DFT results

Task: estimate the r2SCAN result for BaTiP2 (P4/nmm).
Answer: elastic shear modulus 20 GPa and Young's modulus 53 GPa

Q: What does RPBE give for the (010) face of beta-Li₃TaO₄ (#15)?
A: The RPBE adsorption energy of H is 1.85 eV.